Calculated properties

We ran DFT-LDA on orthorhombic ZrNb2WSe8 [Pmm2, No. 25] (remark: doubtful: it includes the strain energy of another functional's geometry) and found that its formation energy is -0.84 eV/atom. When orthorhombic SrPdNiAl5 [Imm2, No. 44] is calculated with DFT (PBEsol), the bulk modulus is 83 GPa. When hexagonal Nb4GaC2P [P-6m2, No. 187] (at 3 GPa) is calculated with TM, the density of states within about 0.2 eV of the Fermi level is 0.366 states/eV per atom. When a 2D form of TiCl3 (uniaxially strained by +1% along a shortest lattice vector) is calculated with r2SCAN meta-GGA, the ionization energy is 5.36 eV. When rhombohedral FePdSe4 [R-3, No. 148] is calculated with HSE06 hybrid DFT, the calculated band gap is 0.00 eV. When Ba3Ti2O7 [Imm2] (-3% biaxial strain in the (010) plane, other dimensions held) is calculated with r2SCAN meta-GGA, the mean distance to the nearest neighbour is 2.151 Å, the shortest distance from Ba to its first shell of neighbours is 2.713 Å and the longest distance from Ba to its first shell of neighbours is 2.814 Å. When orthorhombic YSc2InN4 [Pmmm, No. 47] is calculated with PET-OMat-S (machine-learned potential), the lowest optical phonon at the zone centre (negative if imaginary) is 111.9 cm⁻¹. When trigonal CaB2F8 [P-3m1, No. 164] (+1.6% equibiaxial strain in (0001)) is calculated with rev-vdW-DF2, the mean electron effective mass is 0.87 m_e. We ran SevenNet-l3i5 (machine-learned potential) on trigonal YGeTaO6 [P312, No. 149] (-2% equibiaxial strain in (0001)) and found that its energy relative to the unstrained cell is 9.982 meV/atom and its mean in-plane stress, positive in tension is -6.394 GPa. When tetragonal HfNi4S4 [I-42m, No. 121] is calculated with r2SCAN meta-GGA, the formation energy is -0.57 eV/atom. We ran PET-OMat-S+D3(BJ) (machine-learned potential) on triclinic C14H16P2S6 [P-1, No. 2] (at 4 GPa) and found that its volume is 9.6 Å³/atom. When orthorhombic Ca4N2Se [Cmcm, No. 63] is calculated with r²SCAN50, the calculated smallest direct gap is 4.267 eV. We ran DFT (PBEsol) on tetragonal Fe5B2Ga [I4/mcm, No. 140] (constrained to the Fe5B2Si lattice) and found that its mean distance to the nearest neighbour is 2.093 Å and its mean distance from the Ga site to its 10 nearest neighbours is 2.404 Å. When tetragonal PdPtAuZn [I4/mmm, No. 139] is calculated with HSE06 hybrid DFT, the density of states within about 0.2 eV of the Fermi level is 0.232 states/eV per atom. When tetragonal BaMn2Si2 [I4/mmm, No. 139] is calculated with vdW-DF2, the net magnetic moment is 0.00 μB/atom. When hexagonal RbNbBr3 [P63/mmc, No. 194] is calculated with r2SCAN meta-GGA, the volume is 30.2 Å³/atom.